Task: estimate the r2SCAN+rVV10 result for a free-standing (110) film of 6 cation layers cut from tetragonal (P42/nmc) ZrO2 (indexed on a 3.6 × 3.6 × 5.2 Å cell, with 2 HF taken up on each face per 26 Å² cell) (remark: not checked against measurements).
Answer: surface energy (mean of both faces, relative to the crystal and free HF at 0 K) -1.00 J/m2, energy relative to the bulk monoclinic (P21/c) phase and free HF at 0 K -215.0 meV per cation, energy of the crystal that it was cut from relative to the bulk monoclinic (P21/c) phase 60.9 meV per cation and energy change from the bare film (per HF taken up, negative if favorable) -2.592 eV

Task: estimate the r2SCAN on r2SCAN+rVV10 geometries result for a free-standing (100) film of 8 cation layers cut from tetragonal (P42/nmc) HfO2 (indexed on a 3.6 × 3.6 × 5.2 Å cell, with 1 HF taken up on each face per 37 Å² cell) (remark: not checked against measurements; it may have no barrier to the lower form; only metastable).
Answer: surface energy (mean of both faces, relative to the crystal and free HF at 0 K) 0.47 J/m2 and energy relative to the bulk monoclinic (P21/c) phase and free HF at 0 K 282.4 meV per cation

Task: estimate the PBEsol on r2SCAN+rVV10 geometries result for an m-Hf$_{0.5}$Zr$_{0.5}$O$_2$ ($\bar{1}$01) slab in vacuum (P21/c, 8 cation layers) (Hf/Zr in alternate layers, double-sided adsorption, 3 H$_2$O per side, cell area 35 Å²) (remark: the same calculation in r2SCAN+rVV10 missed its lab check).
Answer: surface energy (mean of both faces, relative to the crystal and free H2O at 0 K) -0.37 J/m2 and energy change from the bare film (per H2O taken up, negative if favorable) -1.292 eV